| compound | space group | case | method | remark | common logarithm of the vacancy content per matrix atom that puts half of the I in I–vacancy complexes at 100 °C | common logarithm of the vacancy content per matrix atom that puts half of the I in I–vacancy complexes at 400 °C | common logarithm of the vacancy content per matrix atom that puts half of the I in I–vacancy complexes at 800 °C |
|---|---|---|---|---|---|---|---|
| titanium aluminum nitride TiAlN$_2$ | I4$_1$/amd | I bound to the N vacancy | PBEsol on rescaled r2SCAN geometries | not checked against measurements; the small cell strains the interstitial, raising its energy; the small cell strains the trapped impurity, raising its energy | -75.1 | -41.4 | -25.8 |